Simulation summary

crystal & system & theory & remark & result \\
\hline
amorphous GaZnO_x (Ga/Zn = 2/1) & O atom (bonded to 2 Ga and 1 Zn; 3.60 Å from the defect) at interstitial H (charge -1; as a hydroxyl; nearest metals Ga at 2.4 Å, Zn at 2.7 Å, Ga at 2.8 Å, Ga at 3.0 Å and Ga at 3.0 Å) & LAK on r2SCAN geometries & such values missed their lab check; a learned potential made the glass; metals trap two of the electrons & ¹⁷O NMR quadrupolar coupling parameter C_Q 5.41 MHz \\
amorphous In-Ga-Zn-O (In:Ga:Zn = 3:1:2) & O atom (bonded to 1 Ga and 2 Zn; 3.49 Å from the defect) at interstitial H (charge -1; as H on metal; nearest metals Ga at 1.7 Å, In at 1.9 Å, In at 2.3 Å, Zn at 3.2 Å and Ga at 3.5 Å) & r²SCAN & such values missed their lab check; a learned potential made the glass; usually not the lowest form at this charge & ¹⁷O NMR quadrupolar coupling parameter C_Q 4.22 MHz; quadrupole asymmetry parameter η 0.20 \\
amorphous InGaO_x (In/Ga = 1/5) & O atom (bonded to 1 In and 2 Ga; 3.84 Å from the defect) at an O vacancy (charge 0; the missing O was bonded to 3 Ga; nearest metals Ga at 1.5 Å, Ga at 1.7 Å, Ga at 1.9 Å, Ga at 3.6 Å and Ga at 3.6 Å) & HSE06 on r2SCAN geometries & such values missed their lab check; a learned potential made the glass & ¹⁷O NMR quadrupolar coupling parameter C_Q 5.13 MHz \\
amorphous GaZnO_x (Ga/Zn = 1/2) & O atom (bonded to 2 Ga and 1 Zn at 1.82 to 1.91 Å), defect-free, quenched sample 7 & r2SCAN with semicore states & such values missed their lab check; a learned potential made the glass & ¹⁷O NMR quadrupolar coupling parameter C_Q 5.29 MHz \\
amorphous InGaO_x (In/Ga = 2/1) & O atom (bonded to 2 In and 2 Ga; 2.72 Å from the defect) at an O vacancy (charge 0; the missing O was bonded to 2 In and 2 Ga; nearest metals Ga at 1.6 Å, In at 2.1 Å, Ga at 2.2 Å, In at 2.4 Å and Ga at 3.4 Å) & LAK on r2SCAN geometries & such values missed their lab check; a learned potential made the glass; the structure isn't a minimum in HSE06 & ¹⁷O NMR quadrupolar coupling parameter C_Q 4.38 MHz \\
amorphous In-Ga-Zn-O (In:Ga:Zn = 1:4:1) & O atom (bonded to 1 In, 1 Ga and 1 Zn; 3.58 Å from the defect) (the higher in coupling of 2 such) at an O vacancy (charge +2; the missing O was bonded to 2 Ga and 1 Zn; nearest metals Zn at 2.0 Å, Ga at 2.3 Å, Ga at 2.6 Å, In at 3.0 Å and Ga at 3.7 Å) & LAK on r2SCAN geometries & such values missed their lab check; a learned potential made the glass; includes a lasting rearrangement of the glass & ¹⁷O NMR quadrupolar coupling parameter C_Q 5.54 MHz \\
amorphous In-Ga-Zn oxide (In:Ga:Zn = 3:2:1) & O atom (neighbours Ga at 1.91 Å (which has 3 O), In at 2.20 Å (6 O), In at 2.25 Å (6 O), In at 2.27 Å (6 O); 2.53 Å from the defect) at an O vacancy with one H 2.0 Å away (charge -1; as H on metal; the missing O was bonded to 3 In and 1 Ga; the metals nearest to the vacant site are Ga at 1.8 Å, In at 1.8 Å, In at 2.2 Å, In at 2.4 Å and Ga at 3.8 Å) & LAK on r2SCAN geometries & such values missed their lab check; a learned potential made the glass; it may ionize in a larger cell; metals trap two of the electrons, and in HSE06 such forms are almost never as stable as charge +1; the sign means little, as η is near 1 & ¹⁷O NMR quadrupolar coupling parameter C_Q 1.49 MHz; quadrupole asymmetry parameter η 0.96 \\
amorphous In-Zn oxide (In:Zn = 1:5) & O atom (bonded to 4 Zn; 3.70 Å from the defect) at an O vacancy (charge 0; the missing O was bonded to 1 In and 3 Zn; nearest metals Zn at 1.5 Å, Zn at 2.0 Å, Zn at 2.4 Å, In at 2.5 Å and Zn at 3.1 Å) & r²SCAN & such values missed their lab check; a learned potential made the glass & ¹⁷O NMR quadrupolar coupling parameter C_Q -2.57 MHz; quadrupole asymmetry parameter η 0.48 \\
amorphous InGaO_x (In/Ga = 1/2) & O atom (bonded to 3 Ga; 3.36 Å from the defect) at an O vacancy holding one H (charge +1; as H on metal; the missing O was bonded to 3 In and 1 Ga; nearest metals Ga at 1.9 Å, In at 2.1 Å, In at 2.3 Å, In at 2.7 Å and In at 3.6 Å) & LAK on r2SCAN geometries & such values missed their lab check; a learned potential made the glass & ¹⁷O NMR quadrupolar coupling parameter C_Q 4.46 MHz \\
amorphous InZnO_x (In/Zn = 5/1) & O atom (bonded to 4 In; 2.68 Å from the defect) at an O vacancy holding one H (charge +1; as H on metal; the missing O was bonded to 4 In; nearest metals In at 2.1 Å, In at 2.2 Å, In at 2.2 Å, In at 2.4 Å and In at 3.8 Å) & HSE06 on r2SCAN geometries & such values missed their lab check; a learned potential made the glass; includes a lasting rearrangement of the glass & ¹⁷O NMR quadrupolar coupling parameter C_Q 2.79 MHz \\
amorphous In-Ga-Zn oxide (In:Ga:Zn = 1:2:1) & O atom (bonded to 2 Ga and 1 Zn at 1.84 to 2.02 Å), defect-free, quenched sample 6 & LAK on r2SCAN geometries & such values missed their lab check; a learned potential made the glass & ¹⁷O NMR quadrupolar coupling parameter C_Q 3.91 MHz \\
amorphous InZnO_x (In/Zn = 1/1) & O atom (bonded to 3 In and 1 Zn at 1.95 to 2.32 Å), defect-free, quenched sample 5 & r2SCAN with semicore states & such values missed their lab check; a learned potential made the glass & ¹⁷O NMR quadrupolar coupling parameter C_Q 2.97 MHz \\
amorphous In-Ga-Zn-O (In:Ga:Zn = 4:1:1) & O atom (bonded to 4 In at 2.12 to 2.26 Å), defect-free, quenched sample 5 & LAK on r2SCAN geometries & such values missed their lab check; a learned potential made the glass & ¹⁷O NMR quadrupolar coupling parameter C_Q 2.23 MHz \\
amorphous In-Ga-Zn oxide (In:Ga:Zn = 1:3:6) & O atom (bonded to 2 Ga and 2 Zn; 3.50 Å from the defect) at an O vacancy with one H 2.9 Å away (charge -1; as H on metal; the missing O was bonded to 1 Ga and 3 Zn; the metals nearest to the vacant site are Zn at 1.7 Å, Ga at 1.7 Å, Zn at 1.7 Å, Zn at 2.6 Å and Zn at 2.9 Å) & LAK on r2SCAN geometries & such values missed their lab check; a learned potential made the glass; metals trap two of the electrons, and in HSE06 such forms are almost never as stable as charge +1 & ¹⁷O NMR quadrupolar coupling parameter C_Q 1.77 MHz \\
amorphous In-Ga-Zn-O (In:Ga:Zn = 1:1:4) & O atom (bonded to 1 Ga and 2 Zn at 1.82 to 1.98 Å), defect-free, quenched sample 6 & r2SCAN with semicore states & such values missed their lab check; a learned potential made the glass & ¹⁷O NMR quadrupolar coupling parameter C_Q 4.73 MHz \\
amorphous Ga-Zn oxide (Ga:Zn = 5:1) & O atom (bonded to 2 Ga and 1 Zn; 3.01 Å from the defect) at an O vacancy with one H 2.2 Å away (charge -1; as H on metal; the missing O was bonded to 2 Ga and 1 Zn; the metals nearest to the vacant site are Ga at 1.6 Å, Ga at 1.7 Å, Zn at 2.4 Å, Ga at 3.0 Å and Ga at 3.1 Å) & r²SCAN & such values missed their lab check; a learned potential made the glass; metals trap two of the electrons & ¹⁷O NMR quadrupolar coupling parameter C_Q 5.20 MHz; quadrupole asymmetry parameter η 0.18 \\
amorphous In-Ga-Zn-O (In:Ga:Zn = 2:3:1) & O atom (bonded to 1 In and 2 Ga; 3.08 Å from the defect) at an O vacancy (charge 0; the missing O was bonded to 2 In, 1 Ga and 1 Zn; nearest metals Zn at 1.6 Å, Ga at 1.7 Å, In at 2.4 Å, In at 2.6 Å and In at 3.5 Å) & LAK on r2SCAN geometries & such values missed their lab check; a learned potential made the glass & ¹⁷O NMR quadrupolar coupling parameter C_Q 4.65 MHz \\
amorphous InZnO_x (In/Zn = 1/3) & O atom (bonded to 1 In and 2 Zn; 2.84 Å from the defect) at interstitial H (charge -1; as H on metal; nearest metals Zn at 1.6 Å, Zn at 2.4 Å, Zn at 2.4 Å, Zn at 2.7 Å and Zn at 3.2 Å) & r²SCAN & such values missed their lab check; a learned potential made the glass; usually not the lowest form at this charge; includes a lasting rearrangement of the glass & ¹⁷O NMR quadrupolar coupling parameter C_Q 4.40 MHz; quadrupole asymmetry parameter η 0.80 \\
amorphous In-Ga-Zn-O (In:Ga:Zn = 2:1:3) & O atom (bonded to 1 Ga and 3 Zn at 1.84 to 2.20 Å), defect-free, quenched sample 5 & LAK on r2SCAN geometries & such values missed their lab check; a learned potential made the glass; the sign means little, as η is near 1 & ¹⁷O NMR quadrupolar coupling parameter C_Q -1.63 MHz \\
amorphous In-Zn oxide (In:Zn = 2:1) & O atom (bonded to 3 In; 3.45 Å from the defect) at an O vacancy (charge +2; the missing O was bonded to 3 In; nearest metals In at 2.4 Å, In at 2.5 Å, Zn at 2.8 Å, In at 3.2 Å and In at 3.4 Å) & HSE06 on r2SCAN geometries & such values missed their lab check; a learned potential made the glass & ¹⁷O NMR quadrupolar coupling parameter C_Q 5.03 MHz \\
amorphous GaZnO_x (Ga/Zn = 1/1) & O atom (bonded to 2 Ga and 1 Zn; 3.71 Å from the defect) at an O vacancy holding two H (charge 0; as two H on metals; the missing O was bonded to 2 Ga and 1 Zn; nearest metals Ga at 1.8 Å, Ga at 1.9 Å, Zn at 2.4 Å, Zn at 2.6 Å and Ga at 3.4 Å) & r²SCAN & such values missed their lab check; a learned potential made the glass; includes a lasting rearrangement of the glass & ¹⁷O NMR quadrupolar coupling parameter C_Q 5.69 MHz; quadrupole asymmetry parameter η 0.75 \\
amorphous InZnO_x (In/Zn = 1/2) & O atom (bonded to 2 In and 1 Zn; 3.02 Å from the defect) at an O vacancy (charge +2; the missing O was bonded to 2 In and 2 Zn; nearest metals Zn at 2.2 Å, In at 2.5 Å, In at 2.6 Å, Zn at 2.7 Å and Zn at 3.1 Å) & LAK on r2SCAN geometries & such values missed their lab check; a learned potential made the glass & ¹⁷O NMR quadrupolar coupling parameter C_Q 3.97 MHz \\
amorphous In-Ga oxide (In:Ga = 1:1) & O atom (bonded to 3 In and 1 Ga; to 2 In and 1 Ga without the defect; 3.01 Å from the defect) at interstitial H (charge -1; as a hydroxyl; nearest metals Ga at 2.6 Å, In at 2.7 Å, In at 2.9 Å, In at 2.9 Å and Ga at 2.9 Å) & HSE06 on r2SCAN geometries & such values missed their lab check; a learned potential made the glass; metals trap two of the electrons, and in HSE06 such forms are almost never as stable as charge +1; the sign means little, as η is near 1 & ¹⁷O NMR quadrupolar coupling parameter C_Q -3.67 MHz \\
amorphous form of Ga$_2$O$_3$ & O atom (neighbours Ga at 1.81 Å (which has 4 O), Ga at 1.82 Å (4 O), Ga at 1.92 Å (3 O); 3.01 Å from the defect) at an O vacancy (charge 0; the missing O was bonded to 3 Ga; nearest metals Ga at 1.6 Å, Ga at 1.6 Å, Ga at 2.7 Å, Ga at 3.1 Å and Ga at 3.6 Å) & r²SCAN & such values missed their lab check; a learned potential made the glass & ¹⁷O NMR quadrupolar coupling parameter C_Q 5.40 MHz; quadrupole asymmetry parameter η 0.13 \\
amorphous GaZnO_x (Ga/Zn = 1/5) & O atom (bonded to 4 Zn; 2.97 Å from the defect) (the lower in coupling of 2 such) at an O vacancy with one H 2.3 Å away (charge -1; as H on metal; the missing O was bonded to 1 Ga and 3 Zn; the metals nearest to the vacant site are Zn at 1.3 Å, Ga at 1.5 Å, Zn at 2.0 Å, Zn at 2.4 Å and Zn at 3.5 Å) & HSE06 on r2SCAN geometries & such values missed their lab check; a learned potential made the glass; metals trap two of the electrons, and in HSE06 such forms are almost never as stable as charge +1 & ¹⁷O NMR quadrupolar coupling parameter C_Q -1.32 MHz \\
amorphous InGaZnO4 (cooled at 270 K/ps) & O atom (bonded to 3 In and 1 Ga; 2.93 Å from the defect) at an O vacancy with one H 4.0 Å away (charge -1; as H on metal; the missing O was bonded to 2 In and 1 Ga; the metals nearest to the vacant site are Zn at 1.7 Å, In at 2.0 Å, In at 2.5 Å, Zn at 3.0 Å and Ga at 3.5 Å) & HSE06 on r2SCAN geometries & such values missed their lab check; a learned potential made the glass; it may ionize in a larger cell; metals trap two of the electrons, and in HSE06 such forms are almost never as stable as charge +1 & ¹⁷O NMR quadrupolar coupling parameter C_Q -1.61 MHz \\
amorphous In-Ga-Zn-O (In:Ga:Zn = 1:1:2) & O atom (bonded to 1 In, 1 Ga and 2 Zn; 3.27 Å from the defect) at an O vacancy (charge 0; the missing O was bonded to 1 Ga and 2 Zn; nearest metals Zn at 1.6 Å, Ga at 1.6 Å, Zn at 2.1 Å, Zn at 3.3 Å and Ga at 3.3 Å) & HSE06 on r2SCAN geometries & such values missed their lab check; a learned potential made the glass; includes a lasting rearrangement of the glass & ¹⁷O NMR quadrupolar coupling parameter C_Q -2.36 MHz \\
amorphous In-Ga-Zn-O (In:Ga:Zn = 3:1:1) & O atom (bonded to 4 In; 2.99 Å from the defect) at an O vacancy holding one H (charge +1; as H on metal; the missing O was bonded to 3 In and 1 Zn; nearest metals In at 2.1 Å, In at 2.2 Å, Zn at 2.2 Å, In at 2.4 Å and Ga at 2.9 Å) & r²SCAN & such values missed their lab check; a learned potential made the glass & ¹⁷O NMR quadrupolar coupling parameter C_Q 3.66 MHz; quadrupole asymmetry parameter η 0.31 \\
amorphous In-Ga-Zn-O (In:Ga:Zn = 10:1:1) & O atom (bonded to 4 In at 2.15 to 2.24 Å), defect-free, quenched sample 7 & r2SCAN with semicore states & such values missed their lab check; a learned potential made the glass & ¹⁷O NMR quadrupolar coupling parameter C_Q 1.40 MHz \\